Simulation summary

Task: estimate the LAK on r2SCAN geometries result for an O atom (bonded to 2 In and 1 Ga; 3.52 Å from the defect) at interstitial H (charge -1; as H on metal; nearest metals Ga at 1.8 Å, In at 1.9 Å, Ga at 2.5 Å, Ga at 2.9 Å and Ga at 3.1 Å) in amorphous indium-gallium oxide (2:1 In:Ga) (remark: such values missed their lab check; a learned potential made the glass; usually not the lowest form at this charge).
Answer: quadrupole coupling C_Q of ¹⁷O 4.78 MHz

Q: What does HSE06 on r2SCAN geometries give for an O atom (bonded to 2 In, 1 Ga and 1 Zn; 2.32 Å from the defect) at interstitial H (charge -1; as a hydroxyl; nearest metals In at 2.4 Å, Ga at 2.5 Å, Ga at 2.7 Å, In at 2.8 Å and In at 2.8 Å) in amorphous In-Ga-Zn-O (In:Ga:Zn = 1:4:1) (remark: such values missed their lab check; a learned potential made the glass; metals trap two of the electrons, and in HSE06 such forms are almost never as stable as charge +1; includes a lasting rearrangement of the glass)?
A: The quadrupole coupling C_Q of ¹⁷O is 3.80 MHz.

Q: What does HSE06 on r2SCAN geometries give for an O atom (bonded to 4 Zn at 1.99 to 2.17 Å) in amorphous indium-zinc oxide (1:3 In:Zn) (quenched structure 5, no defects) (remark: such values missed their lab check; a learned potential made the glass)?
A: The quadrupole coupling C_Q of ¹⁷O is -2.85 MHz.

Task: estimate the DFT (r2SCAN) result for an O atom (bonded to 2 Ga and 1 Zn; 1.75 Å from the defect) at interstitial H (charge +1; as a hydroxyl; nearest metals Ga at 2.4 Å, Zn at 2.4 Å, Ga at 2.7 Å, Ga at 2.7 Å and Zn at 2.9 Å) in amorphous Ga-Zn oxide (Ga:Zn = 1:1) (remark: such values missed their lab check; a learned potential made the glass; includes a lasting rearrangement of the glass).
Answer: quadrupole coupling C_Q of ¹⁷O -4.11 MHz and field-gradient asymmetry η 0.52

Task: estimate the HSE06 on r2SCAN geometries result for an O atom (bonded to 3 Ga; 3.86 Å from the defect) at an O vacancy with two H 3.9 and 4.1 Å away (charge 0; as two H on metals; the missing O was bonded to 3 Ga; the metals nearest to the vacant site are Ga at 2.1 Å, Ga at 2.1 Å, Ga at 2.8 Å, Ga at 2.9 Å and Ga at 2.9 Å) in amorphous indium-gallium oxide (1:5 In:Ga) (remark: such values missed their lab check; a learned potential made the glass; includes a lasting rearrangement of the glass).
Answer: quadrupole coupling C_Q of ¹⁷O 5.27 MHz

Task: estimate the LAK on r2SCAN geometries result for an O atom (bonded to 2 Ga and 1 Zn; 2.14 Å from the defect) at interstitial H (charge -1; as a hydroxyl; nearest metals Zn at 2.4 Å, Zn at 2.5 Å, In at 2.6 Å, Ga at 2.9 Å and Ga at 3.3 Å) in amorphous In-Ga-Zn-O (In:Ga:Zn = 2:3:1) (remark: such values missed their lab check; a learned potential made the glass; metals trap two of the electrons, and in HSE06 such forms are almost never as stable as charge +1; includes a lasting rearrangement of the glass).
Answer: quadrupole coupling C_Q of ¹⁷O 4.62 MHz

Q: What does DFT (r2SCAN) give for an O atom (bonded to 2 In and 2 Zn; to 2 In and 1 Zn without the defect; 3.84 Å from the defect) at interstitial H (charge -1; as a hydroxyl; nearest metals Zn at 2.3 Å, Zn at 2.4 Å, In at 2.8 Å, Zn at 3.0 Å and In at 3.0 Å) in amorphous indium-zinc oxide (1:2 In:Zn) (remark: such values missed their lab check; a learned potential made the glass; it may ionize in a larger cell; metals trap two of the electrons, and in HSE06 such forms are almost never as stable as charge +1)?
A: The quadrupole coupling C_Q of ¹⁷O is 2.30 MHz and the field-gradient asymmetry η is 0.64.

Q: What does DFT (r2SCAN) give for an O atom (bonded to 1 In and 2 Zn; 2.92 Å from the defect) at interstitial H (charge -1; as a hydroxyl; nearest metals Zn at 2.5 Å, Zn at 2.6 Å, Zn at 2.6 Å, In at 2.7 Å and In at 2.8 Å) in amorphous In-Zn oxide (In:Zn = 2:1) (remark: such values missed their lab check; a learned potential made the glass; it may ionize in a larger cell; metals trap two of the electrons, and in HSE06 such forms are almost never as stable as charge +1)?
A: The quadrupole coupling C_Q of ¹⁷O is 5.88 MHz and the field-gradient asymmetry η is 0.37.

Task: estimate the HSE06 on r2SCAN geometries result for an O atom (of a hydroxyl; neighbours In at 2.13 Å (which has 6 O), In at 2.24 Å (6 O); H at 0.975 Å; 0.98 Å from the defect) at interstitial H (charge +1; as a hydroxyl; nearest metals In at 2.6 Å, In at 2.6 Å, In at 2.8 Å, Zn at 2.9 Å and Zn at 3.1 Å) in amorphous indium-zinc oxide (1:1 In:Zn) (remark: such values missed their lab check; a learned potential made the glass).
Answer: quadrupole coupling C_Q of ¹⁷O -5.80 MHz and field-gradient asymmetry η 0.70

Q: What does HSE06 on r2SCAN geometries give for an O atom (bonded to 4 In at 2.11 to 2.31 Å) in amorphous In-Ga-Zn-O (In:Ga:Zn = 10:1:1) (quenched structure 6, no defects) (remark: such values missed their lab check; a learned potential made the glass)?
A: The quadrupole coupling C_Q of ¹⁷O is -2.11 MHz.

Task: estimate the HSE06 on r2SCAN geometries result for an O atom (bonded to 2 Ga and 1 Zn; 1.44 Å from the defect) at interstitial H (charge -1; as a hydroxyl; nearest metals Ga at 2.3 Å, Ga at 2.4 Å, Ga at 2.6 Å, Ga at 2.7 Å and Zn at 3.1 Å) in amorphous gallium-zinc oxide (5:1 Ga:Zn) (remark: such values missed their lab check; a learned potential made the glass; metals trap two of the electrons).
Answer: quadrupole coupling C_Q of ¹⁷O -6.29 MHz

Task: estimate the LAK on r2SCAN geometries result for an O atom (bonded to 2 In, 1 Ga and 1 Zn; 2.75 Å from the defect) at an O vacancy holding two H (charge 0; as two H on metals; the missing O was bonded to 1 In and 3 Zn; nearest metals Zn at 1.8 Å, In at 1.9 Å, Zn at 2.0 Å, Zn at 3.2 Å and Zn at 3.2 Å) in low-density a-InGaZnO₄ model with ρ = 4.75 g·cm⁻³ (remark: such values missed their lab check; a learned potential made the glass; includes a lasting rearrangement of the glass).
Answer: quadrupole coupling C_Q of ¹⁷O 3.17 MHz

Q: What does LAK on r2SCAN geometries give for an O atom (bonded to 1 In and 2 Ga; 3.30 Å from the defect) at interstitial H (charge +1; as a hydroxyl; nearest metals Ga at 2.2 Å, In at 2.6 Å, In at 2.6 Å, In at 2.7 Å and In at 2.7 Å) in amorphous In-Ga oxide (In:Ga = 3:1) (remark: such values missed their lab check; a learned potential made the glass)?
A: The quadrupole coupling C_Q of ¹⁷O is 5.13 MHz.

Task: estimate the DFT (r2SCAN) result for an O atom (bonded to 2 In and 2 Ga; 2.53 Å from the defect) at an O vacancy holding one H (charge -1; as H on metal; the missing O was bonded to 2 In and 2 Ga; nearest metals Ga at 1.6 Å, Ga at 1.7 Å, In at 2.5 Å, In at 2.9 Å and In at 3.5 Å) in amorphous In-Ga-Zn oxide (In:Ga:Zn = 3:2:1) (remark: such values missed their lab check; a learned potential made the glass; metals trap two of the electrons, and in HSE06 such forms are almost never as stable as charge +1; includes a lasting rearrangement of the glass).
Answer: quadrupole coupling C_Q of ¹⁷O 3.82 MHz and field-gradient asymmetry η 0.79

Task: estimate the HSE06 on r2SCAN geometries result for an O atom (bonded to 2 In and 1 Ga at 1.85 to 2.13 Å) in amorphous In-Ga-Zn-O (In:Ga:Zn = 3:1:1) (quenched structure 5, no defects) (remark: such values missed their lab check; a learned potential made the glass; the sign means little, as η is near 1).
Answer: quadrupole coupling C_Q of ¹⁷O 3.76 MHz

Q: What does DFT (r2SCAN) give for an O atom (bonded to 3 Ga; 2.73 Å from the defect) at an O vacancy holding one H (charge -1; as H on metal; the missing O was bonded to 3 Ga; nearest metals Ga at 2.0 Å, Ga at 2.0 Å, Ga at 2.6 Å, Ga at 2.7 Å and Ga at 3.0 Å) in non-crystalline Ga₂O₃ (remark: such values missed their lab check; a learned potential made the glass; metals trap two of the electrons)?
A: The quadrupole coupling C_Q of ¹⁷O is 5.44 MHz and the field-gradient asymmetry η is 0.35.